crystal, space group, functional, result
Y4GeSb2Te, P2/m, r²SCAN+rVV10, "electrons per atom (filled shells, Te 5p) 4.5; band centre from the Fermi level (filled shells, Te 5p) -3.88 eV"
ZnAu2CuSc4, R-3m, DFT-r2SCAN, formation energy -0.6 eV/atom
RbTlFe2Br8, P-1, r²SCAN+U+rVV10, electron effective mass 9.60 m_e
Zn2CuPdBa4, P-6m2, r²SCAN+rVV10, bulk modulus 16 GPa
TiLi2NaF8, P2/m, r²SCAN shifted to the HSE06 gap, onset of direct absorption at 1 per μm 4.21 eV; calculated onset above band gap 0.09 eV; onset of direct absorption at 10 per μm 5.59 eV; direct absorption at 589 nm 0.00 per μm; efficiency of an ideal solar cell 0.5 μm thick by direct absorption 0.0 %
Ca2GeAs2, P2_1/c, r²SCAN + SOC, r2SCAN gap with the coupling 0.64 eV
Sn3GaPt4Ba2, P-4m2, DFT-r2SCAN, colour CIELAB (L*) 82; colour CIELAB (a*) -1; colour CIELAB (b*) 16; colour CIELAB (C*) 16
SnBa5Ge2, I4/mcm, DFT-r2SCAN, "electrons per atom (filled shells, Ba 5p) 6.0; band centre from the Fermi level (filled shells, Ba 5p) -14.28 eV; electrons per atom (filled shells, Sn 5s) 1.7; band centre from the Fermi level (filled shells, Sn 5s) -6.49 eV; electrons per atom (filled shells, Sn 5p) 4.3; band centre from the Fermi level (filled shells, Sn 5p) -1.09 eV"
In4Se3S, Pmn21, r²SCAN+rVV10, energy above hull 139 meV/atom; cohesive energy 3.25 eV/atom; density 4.73 g/cm³
Ga7IrBa2, P-4m2, DFT-r2SCAN, reflectance (450 nm) 51 %; reflectance (550 nm) 60 %; reflectance (633 nm) 62 %; reflectance (650 nm) 63 %
Ag2CdI2Br2, Pmn21, r²SCAN+rVV10, nearest neighbours (Cd–Br) 2.63 Å; nearest neighbours (Ag–Br) 2.68 Å; nearest neighbours (Cd–I) 2.79 Å; nearest neighbours (Ag–I) 2.80 Å
C15H14O4S, P-1, r²SCAN+rVV10, calculated band gap 2.3 eV